First-principles data

r2SCAN+SOC run on ZrTiAs(100) surface [I4/mmm], 3.7-Å-thick slab finished: calculated band-gap energy = 0.00 eV
DFT (PBEsol) run on CoCu3In6 [P3m1], (11-20) surface, 4.5 Å film finished: calculated band-gap energy = 0.00 eV
BEEF-vdW run on ordered Hf0.5Ti1.5BiP(11-20) surface [P3m1], 3.7-Å-thick slab finished: calculated band-gap energy = 0.00 eV
DFT (r2SCAN) run on Sr2Zn3O5(010) surface [Immm], 4.2-Å-thick slab finished: calculated band-gap energy = 2.29 eV